Calculated properties

the aqueous cleavage of the Si-N bond of Si(NH2)2(OH)-N(SiH3)2 (a cluster model of silicon nitride) by HF with HCl, 3 further explicit waters, etchant at 1 mol/L, its parts already together, an alternative to the lowest path found, associative path | r²SCAN-D4/SMD//B3LYP-D4 (remark: this method missed its lab check; ωB97M-V's Si-N barriers are far below those from measured etch rates) | Gibbs energy barrier at 25 °C (largest rise from the reactants or any minimum reached first): 51.8 kJ/mol